| Crystal | Space group | Case | Method | Remark | Result |
|---|---|---|---|---|---|
| methylated amorphous SiO2 with 2.8 Si-CH3/nm² and 1.4 OH/nm² (model of SiOCH) | - | SiCl4 adsorbed, slab cell with a surface area of 1.45 nm² | r2SCAN+rVV10 | one patch of a glass that a learned potential made; the slab may have a lower form | change in the cell's dipole moment on adsorption (positive if its positive end points outward) 0.01 e Å; zero-point energy correction to the adsorption energy 0.01 eV; adsorption entropy ΔS_ads at 250 °C and 1 bar, harmonic approximation -147 J/(mol K) |
| bare non-crystalline InGaZnO4 | - | Cl atom (bonded to In, and to Zn of the surface) of intact adsorbed InCl3, coverage = 0.86/nm2 | PBEsol ΔSCF on r2SCAN+rVV10 geometries | not checked against measurements; one small patch, and a learned potential made the glass | Cl 2p3/2 core-level shift with respect to In-bound Cl in gaseous InCl3 -1.26 eV |
| bare Mo(110) surface | - | ordered monolayer of the carboxylic acid C13H10O2 (R-COOH → RCOO* + ½ H2, R = biphenyl-4-yl), packing density 4.77 molecules/nm², 2 per supercell | rev-vdW-DF2 | not checked against measurements | energy change per molecule on reaction of the gas with the uncoated surface (negative if energy is released) -2.79 eV; monolayer formation energy per unit area from the uncoated surface and the gas (negative if favourable) -13.3 eV/nm²; work function Φ of the uncoated substrate 4.83 eV |
| α-Al2O3 | - | C interstitial, spin magnetic moments of 1 and 0 μB in charge states -1 and -2, respectively | DFT-HSE06 | such values missed their lab check | ΔE_rel at q = -1, initial geometry q = -2 1.65 eV; electron–phonon coupling strength (Huang–Rhys factor) in charge state -1, from the geometry of charge state -2 37; effective vibrational energy ħΩ of the charge -1 state along the -1/-2 configuration coordinate 37 meV; ΔE_rel at q = -2, initial geometry q = -1 2.03 eV; electron–phonon coupling strength (Huang–Rhys factor) in charge state -2, from the geometry of charge state -1 32; effective vibrational energy ħΩ of the charge -2 state along the -1/-2 configuration coordinate 57 meV |
| clean Ru(0001) surface | - | reaction hexyne → C6H9* + H* (by C-H scission; hexyne = 3-hexyne), in-plane cell area 1.01 nm², pressure of the gas 10 Pa | transition-state theory on r2SCAN+rVV10 | this method missed its lab check on sticking probabilities; assumes that the H is carried off | log10 of the net rate per site in s⁻¹ at 150 °C, ignoring competing reactions 4.5; log10 of the net rate per site in s⁻¹ at 250 °C, ignoring competing reactions 4.4; log10 of the net rate per site in s⁻¹ at 350 °C, ignoring competing reactions 4.4; log10 of the net rate per site in s⁻¹ at 450 °C, ignoring competing reactions 4.3 |
| polar orthorhombic (Pca21) HfO2 with Mn on 3.12% of the cation sites and compensating vacancies on 1.56% of the O sites | - | stress-free, one quasi-random Hf31MnO63 cell, uniform polarization reversal through the tetragonal structure | r2SCAN+rVV10 | not checked against measurements | polarization switching barrier 69.0 meV per formula unit; energy of the switched state relative to the initial state, with the dopant sites unchanged 11.3 meV per formula unit; half of the polarisation reversal 2P_s along the c-axis 50.3 μC/cm² |
| otherwise H-terminated Si(001)-2×1 | - | band of the symmetric Si-H stretch of SiH3 bonded to Si (2 modes per cell) at the reacting site after the step Si2H6(g) → SiH3* + SiH3* (at the two atoms of one dimer (bare Si and bare Si)), A_cell = 2.4 nm² | r2SCAN+rVV10 | the product may have lower forms | ω_harm (intensity-weighted mean) 2197 cm-1; anharmonic frequency (Morse estimate) 2119 cm-1; ν̃_harm with H replaced by ²H 1563 cm-1 |
| the gas-phase dissociative ionization e⁻ + GeFBr3 → GeFBr2⁺ + Br + 2 e⁻ | - | - | r2SCAN-D4//ωB97X-D3(BJ) | not checked against measurements | thermochemical threshold E_th(0 K) 11.76 eV |
| aqueous cleavage of the Si-Si bond of SiH(OH)-SiH2 in the ring SiH(OH)(SiH2)3 (a cluster model of amorphous silicon) by HF | - | 3 additional explicit water molecules, 1 M etchant, associative mechanism | ωB97M-V/SMD//B3LYP-D4 | this method missed its lab check | electronic energy of the post-reaction complex with respect to the separated reactants -186.5 kJ mol⁻¹ |
| a free-standing (100) film of 6 cation layers cut from polar orthorhombic (Pca21) HfO2 | - | polar axis c, at -3% biaxial strain, bare | r2SCAN+rVV10 | not checked against measurements | mean cation q_Bader (cation layer 1 from the surface, two-face average) 2.57 e; mean cation q_Bader (cation layer 2 from the surface, two-face average) 2.64 e; mean cation q_Bader (cation layer 3 from the surface, two-face average) 2.64 e |
| free-standing (01-11) film of 6 cation layers cut from hexagonal (P-3m1) La2O3 | - | orientation referred to a 3.9 Å × 3.9 Å × 6.1 Å cell, 2×1 periodic cell, after adsorption of 3 HCl per 55 Å² on each face | r2SCAN+rVV10 | not checked against measurements; sensitive to the arrangement of H | average bond length of 4-fold coordinated O at the surface with the lower vacuum level 2.40 Å; avg. O Bader charge (bound to 4 cations, lower-E_vac face) -1.36 e; average bond length of 5-fold coordinated O at the surface with the lower vacuum level 2.59 Å; avg. O Bader charge (bound to 5 cations, lower-E_vac face) -1.39 e; mean d(cation–OH) for OH bonded to 5 cations on the face with lower E_vac 2.74 Å; average Bader charge of OH bridging 5 cations on the termination with the lower vacuum level -0.80 e |
| Au | Fm-3m | La on Au's site at the top of the slip by 1/6[11-2] on (111) | RPBE on r2SCAN geometries | not checked against measurements | E_seg at the site nearest the fault plane, negative for binding -0.215 eV |
| bare Cu(111) | - | reaction [C4H9S]* + HfI4 → I* + [C4H9S]HfI3 at a full inhibitor layer of butanethiol (bound by BuSH → C4H9S* + ½ H2; 6.1 per nm²), 1.48 nm² cell | r2SCAN+rVV10 | a surface atom is drawn up, over an unknown barrier; an inhibitor lifts off the surface, over an unknown barrier; includes a rearrangement of the surface | transition-state Bader charge of the reacting Cu atom 0.48 e; transition-state Bader charge of the reacting S atom -0.57 e; transition-state Bader charge of the reacting Hf atom 2.05 e; transition-state Bader charge of the reacting I atom -0.55 e |
| SiCl4 on Si-terminated tetragonal WSi2(112) | - | - | detailed balance with unit sticking on rev-vdW-DF2 | this method missed its lab check on binding energies | log10 k_des(200 °C) in s⁻¹ 11.9; log10 k_des(300 °C) in s⁻¹ 12.5; log10 k_des(400 °C) in s⁻¹ 12.9 |
| zinc-blende Si0.5Ge0.5 | - | Si vacancy complexed with a H interstitial, an ordered alloy, charge -1, spin 1, about C3v symmetry, nucleus: Si with 4 Ge at 2.40 to 2.41 Å, 6.19 Å from the atom with the most spin, mean of 6 alike | DD-PBE0 on HSE06 geometries | the isotropic part lacks core polarization | isotropic HFCC of ²⁹Si -4.96 MHz; anisotropic part b of the silicon-29 hyperfine interaction (where A∥ = a + 2b) -1.15 MHz |
| amorphous In-Ga-Zn-O (In:Ga:Zn = 4:1:1) | - | O atom (bonded to 2 In and 1 Ga; 3.47 Å from the defect) at an O vacancy (charge 0; the missing O was bonded to 2 In and 1 Ga; nearest metals In at 1.6 Å, In at 1.8 Å, Ga at 2.8 Å, In at 3.2 Å and In at 3.9 Å) | HSE06 on r2SCAN geometries | such values missed their lab check; a learned potential made the glass; includes a lasting rearrangement of the glass | nuclear quadrupole coupling constant C_Q of ¹⁷O 5.15 MHz |
| Al0.75Sc0.25N (wurtzite), Ti content 18.8% of cation sites, compensating cation vacancies 6.25% of cation sites | - | zero pressure, one Al24Sc12Ti9N48 SQS, single-domain state | DFT-HSE06 | not checked against measurements | C11 283 GPa; C12 154 GPa; C13 130 GPa; C33 131 GPa; C44 110 GPa |